Calculated properties

Compound, Symmetry, Theory, Volume [Å³/atom]
Ga4BN2As3, "R3m, no. 160", DFT-PBEsol, 16.8